{"compound": "ZnPtF₆(011̄2)/hexagonal gallium nitride (101̄0) junction", "method": "r²SCAN+rVV10", "work of separation per unit area [J/m2]": 0.94, "shortest interfacial contact distance [Å]": 1.94, "interface dipole potential step ΔV [eV]": 1.91}